Calculated properties

hybrid DFT (HSE06) gives SrCaSn2O6 (space group R3) a net spin moment of 0.00 μB per atom.
r2SCAN+rVV10, from the Fermi surface gives Ba3 N3 Rh1 (space group P63/m) a mean plasma frequency of 1.86 eV.
hybrid DFT (HSE06) predicts that Hg7Br4 (space group C2/m) has a calculated band gap of 1.05 eV.
DFT (PBE) gives Be1 Ca2 N4 W1 (space group I-4) a mean atomic volume of 13.5 Å3/atom.
Measurements on F3 Mo1 (R-3c) find a density of 4.64 g/cm³ (hexagonal, 298 K). hybrid DFT (HSE06) gives F3 Mo1 (space group R-3c) a calculated direct band gap of 4.09 eV and a crystal density of 4.04 g/cm3.
DFT (PBEsol) predicts that Y2AlSi2 (space group Immm) has a ρ(300 K) of 25.2 micro-ohm cm.
derived from harmonic phonons (r2SCAN+U, with PBEsol+U's Born charges) predicts that F3 Fe2 O1 (space group Amm2) has a volumetric specific heat at 298 K from r2SCAN+U harmonic phonons of 2.96 MJ/(m³·K).
hybrid DFT (HSE06) predicts that PtSO4 (space group C2/c) has a calculated band gap of 3.66 eV.